Calculated properties

We ran LDA on trigonal Cs$_2$PtF$_6$ [P$\bar{3}$m1] and found that its computed smallest direct gap is 2.621 eV.
We ran r2SCAN on substitutional As on the Cr site (As$_{Cr}$) in A15 Cr$_3$Si (sublattice concentration 1/24) and found that its substitution energy is 2.3 eV.
We ran HSE06 on cubic Li$_2$BeSn [F$\bar{4}$3m] and found that its volume is 15 Å³/atom.
When the neutral La vacancy (V$_{La}$) (14-fold site) in tetragonal La$_3$YGa$_4$ [P4/mmm] (vs. pure elements, 32 atoms/cell) is calculated with vdW-DF2 (remark: doubtful: it includes the strain energy of another functional's geometry), the defect formation energy is 1.4 eV.
We ran MS-B86bl on substitutional Cl on the O site (Cl$_{O}$) (5-fold site) in trigonal Rb$_2$Sb$_2$Al$_2$O$_7$ [P$\bar{3}$m1] (sublattice concentration 1/14) (remark: doubtful: it includes the strain energy of another functional's geometry) and found that its substitution energy is 2.8 eV.
When tetragonal Ir$_5$CoAl$_4$ [P4/mmm] is calculated with r2SCAN, the volume is 13 Å³/atom.
We ran HSE06 on CrB-type YSi and found that its density of states within about 0.4 eV of the Fermi level is 0.417 states/eV per atom.
When a (110)-oriented tetragonal AgInSe$_2$ surface (slab thickness = 4.3 Å) is calculated with LDA, the ionization energy is 6.1 eV.
When a slab model of the (001) surface of Ti$_3$Ni (approx. thickness 8 Å, Pt instead of the outermost Ni) is calculated with PBEsol, the net moment is 0.0 μB/atom.
We ran optB88-vdW on Fe2Ni7 [P-31m] and found that its density of states within about 0.2 eV of the Fermi level is 0.981 states/eV per atom, its spin polarisation near the Fermi level is -68.19 % and its largest spin moment on one atom is 2.595 μB.
We ran WC on Hf substituting for Zr in ScZr2Al [P4/mmm] (1 in 16) (remark: doubtful: it includes the strain energy of another functional's geometry) and found that its substitution energy is 0.1 eV.
We ran HSE06 on substitutional Zn on the Al site (Zn$_{Al}$) (site 1 of 4) in monoclinic Ga$_4$Al$_4$N$_7$As [Cm] (sublattice concentration 1/8) and found that its density of states within about 0.4 eV of the Fermi level is 0.013 states/eV per atom.
When a (010)-oriented monoclinic HgZn$_2$Te$_3$ surface [Cc] (slab thickness = 13.2 Å) is calculated with r2SCAN, the surface energy is 0.2 J/m2.
We ran BEEF-vdW on the neutral Ga vacancy (V$_{Ga}$) in orthorhombic YCu$_3$Ga$_2$ [Cmmm] (vs. pure elements, 36 atoms/cell) (remark: doubtful: it includes the strain energy of another functional's geometry) and found that its defect formation energy is 1.3 eV.
We ran LDA on substitutional Ga on the Al site (Ga$_{Al}$) in B20 PdAl (sublattice concentration 1/16) and found that its density of states within about 0.4 eV of the Fermi level is 0.275 states/eV per atom.
We ran HSE06 on the (110) surface of ZnMoO4 [P2/c] (3.6 Å film) and found that its electron affinity is 3.8 eV.
We ran mBEEF on a neutral Nb-on-Pd antisite defect (Nb$_{Pd}$) in tetragonal NbPd$_2$Al [P4/mmm] (vs. pure elements, 32 atoms/cell) (remark: doubtful: it includes the strain energy of another functional's geometry) and found that its defect formation energy is 1.6 eV.
When a (100)-oriented orthorhombic K$_2$PtSb$_2$ surface [Cmcm] (slab thickness = 10.3 Å) is calculated with r2SCAN (remark: doubtful: the cells may differ in a second way, such as a distortion that only some of them made, so their differences needn't come from the stated change), the computed band gap is 0.0 eV.
We ran PBEsol on substitutional Zr on the Hf site (Zr$_{Hf}$) in rhombohedral Hf$_2$NbMo$_3$ [R$\bar{3}$m] (sublattice concentration 1/8) and found that its substitution energy is 0.1 eV.
When monoclinic Ca$_2$AuGe$_2$ [C2/m] is calculated with PET-MAD-S 1.6 (machine-learned potential) (remark: without LO-TO splitting), the top optical phonon is 220 cm-1.
When substitutional Bi on the Nb site (Bi$_{Nb}$) in cubic double perovskite Sr$_2$AlNbO$_6$ (sublattice concentration 1/4) is calculated with HSE06, the computed widest gap near the Fermi level is 3.769 eV and the computed gap between filled and empty levels is 3.769 eV.
We ran r2SCAN on the neutral In vacancy (V$_{In}$) in trigonal Cu$_3$In$_2$ [P$\bar{3}$m1] (cell size N$_{atoms}$ = 45) and found that its mean outward shift of the defect site's first shell of neighbours is -0.124 Å and its largest shift of a host atom is 0.365 Å.
When a two-dimensional crystal of monoclinic ordered MoS$_{0.5}$Te$_{1.5}$ [C2/m] (3-layer stack) is calculated with rVV10 (remark: doubtful), the electron affinity is 4.5 eV.
When As substituting for O (site 2 of 3) in Y4S3O4 [Amm2] (1 in 12) is calculated with TASK, the net spin moment of the cell is 1 μB and the largest spin moment on one atom is 0.391 μB.
We ran HSE06 on a (100)-oriented orthorhombic ordered Ga$_{0.6}$Al$_{0.4}$P$_{0.6}$Sb$_{0.4}$ surface [Imm2] (slab thickness = 4.0 Å) and found that its surface energy is 0.6 J/m2.
When the neutral N vacancy (V$_{N}$) (site 1 of 4) in monoclinic Zr$_3$Nb$_2$CN$_4$ [Cm] (cell size N$_{atoms}$ = 30) is calculated with r2SCAN+SOC, the density of states within about 0.4 eV of the Fermi level is 0.355 states/eV per atom.
When substitutional Sn on the Ca site (Sn$_{Ca}$) in rhombohedral CaMnF$_6$ [R$\bar{3}$] (sublattice concentration 1/4) is calculated with r2SCAN, the net spin moment of the cell is 14 μB and the largest spin moment on one atom is 3.138 μB.
We ran r2SCAN on Y3PdAl5 [P-62m] and found that its volume is 21 Å³/atom.
When a (110)-oriented monoclinic Mg$_2$V$_2$O$_7$ surface [C2/m] (slab thickness = 15.1 Å) is calculated with HSE06, the computed smallest direct gap is 4.501 eV.
When Ba2Pd4Zn3Ga [P-4m2] is calculated with r2SCAN, the lattice constant a is 4.500 Å and the lattice constant c is 10.39 Å.
When a (11$\bar{2}$0)-oriented rhombohedral LaScSe$_2$ surface [R$\bar{3}$m] (slab thickness = 11.9 Å) is calculated with HSE06, the work function is 2.5 eV.
We ran PBEsol on substitutional Fe on the vanadium site (Fe$_{V}$) (site 3 of 5) in monoclinic V$_{11}$Ru [C2/m] (sublattice concentration 1/22) and found that its density of states within about 0.4 eV of the Fermi level is 1.175 states/eV per atom.